Within PBE+D3(BJ), ordered In₀.₇₅Ga₀.₂₅Te₀.₅Se₀.₅ (space group P3m1) ((0001)-plane biaxial strain: -2.4%) (remark: doubtful: the gap is so narrow that the bands may be inverted) is found to have a conduction-band effective mass of 0.06 m_0.

Within DFT (LDA), Ge2ZrTiO6 (space group P4/mmm) is found to have a conduction-band effective mass of 0.25 m_0.

Within PW91, Sn₂SrPbO₆ (space group Fm3̄m) is found to have a conduction-band effective mass of 0.21 m_0.

Within DFT-PBE, an isolated sheet of MoSSe (uniaxial ΔL/L0 = -1.5% along the in-plane direction orthogonal to a shortest lattice vector) is found to have a conduction-band effective mass of 0.54 m_0.

ordered In₀.₅Al₀.₅N (space group P3m1) (under uniaxial strain of +3% in the [0001] direction) was studied in DFT-r2SCAN, where its conduction-band effective mass equals 0.15 m_0.

ordered Sn₀.₅Ge₀.₂₅Si₀.₂₅O₂ (space group Cmm2) was studied in DFT-PBE, where its conduction-band effective mass equals 0.22 m_0.

Within DFT-PBE, CdLi₂SiO₄ (space group C2/m) ((001)-plane biaxial strain: +2.4%) is found to have a conduction-band effective mass of 0.40 m_0.

hexagonal La2O2S (space group P-3m1) (+2.4% biaxial strain in the (10-10) plane, other dimensions held) was studied in DFT-PBE (remark: doubtful), where its conduction-band effective mass equals 1.07 m_0.